r²SCAN gives a neutral Se vacancy (site 3 of 3) in cadmium selenide (CdSe) (space group R3m, #160) (42-atom host supercell, Cd-rich regime) an energy of formation of 1.7 eV.
DFT-LDA predicts that a neutral Ge vacancy (9-fold site) in Ti₅Ge₃ (space group Fmmm, #69) (32-atom host supercell, Ti-rich regime) (remark: doubtful: it includes the strain energy of another functional's geometry) has an energy of formation of 1.6 eV.
GGA-PBEsol predicts that a neutral Co vacancy (site 1 of 4) in Ta₂NbWCo₈ (space group P3m1, #156) (36-atom cell, chemical potentials of the pure elements) has an energy of formation of 2.3 eV.
r²SCAN predicts that a neutral Ca vacancy (9-fold site) in Ca₅Cu₂In (space group Fmmm, #69) (32-atom cell, chemical potentials of the pure elements) has an energy of formation of 1.8 eV.
OFR2 gives a neutral Mo vacancy (site 1 of 2) in NbMo₅Pt₂ (space group P4̄m2, #115) (32-atom cell, chemical potentials of the pure elements) (remark: doubtful: it includes the strain energy of another functional's geometry) an energy of formation of 1.8 eV.
r²SCAN gives a neutral Ge vacancy in Y₄Ir₇Ge₆ (space group Im3̄m, #229) (34-atom cell, chemical potentials of the pure elements) an energy of formation of 3.1 eV.
DFT-LDA predicts that a neutral F interstitial in Na3GaF6 (space group R-3) (30-atom cell, from the pure elements) (remark: doubtful: it includes the strain energy of another functional's geometry) has an energy of formation of 0.5 eV.
HSE gives a neutral As vacancy (site 1 of 2) in Ga₅NAs₄ (space group Imm2, #44) (30-atom cell, chemical potentials of the pure elements) (remark: doubtful: it includes the strain energy of another functional's geometry) an energy of formation of 3.0 eV.
GGA-PBEsol predicts that a neutral Pd antisite on the Al site (4-fold site) in La₂Pd₄InAl₃ (space group C222, #21) (30-atom cell, chemical potentials of the pure elements) has an energy of formation of 0.3 eV.
optB88-vdW gives a neutral Ge vacancy (3-fold site) in Pt₃Pd₃Ge₂Si (space group P3, #143) (27-atom cell, chemical potentials of the pure elements) (remark: doubtful: it includes the strain energy of another functional's geometry) an energy of formation of 1.7 eV.
r²SCAN predicts that a neutral Cu vacancy in CaScCuS₂Te (space group Cmcm, #63) (36-atom cell, chemical potentials of the pure elements) has an energy of formation of 0.3 eV.
MACE-MPA-0 (machine-learned potential) gives a neutral Ag-on-Cu antisite in Au4AgCu2 (space group Pbam) (28-atom cell, from the pure elements) an energy of formation of 0.2 eV.